First-principles data

## AcFBrI, O at the F position in a sheet, 1 of 9 replaced
r²SCAN results
remark: doubtful
work function: 7.09 eV

## BaPt₄In (space group F-43m, no. 216), Cs at the Ba position, 1 of 4 replaced
rev-vdW-DF2 results
density of states within about 0.4 eV of the Fermi level: 0.456 states/eV per atom

## Ta₄AlB₁₀ (space group P6/mmm, no. 191), Ti at the Ta position (site 1 of 2), 25% Ti substitution
HSE06 results
density of states within about 0.4 eV of the Fermi level: 0.172 states/eV per atom

## Mo2CoNi (space group I4/mmm), neutral B interstitial, 32-atom cell, from the pure elements
SevenNet-l3i5 (machine-learned potential) results
formation energy: 0.22 eV